r2SCAN gives TlV2S4 (Imm2) a number of electrons in occupied 6s states per Tl atom of 1.8, a barycentre of the filled part of the Tl 6s band referenced to the valence band edge E$_{v}$ of -5.42 eV, a number of electrons in occupied 6p states per Tl atom of 1.0, a number of electrons in occupied 3d states per V atom of 3.8, a barycentre of the filled part of the V 3d band referenced to the valence band edge E$_{v}$ of -2.48 eV and a number of electrons in occupied 3p states per S atom of 4.5.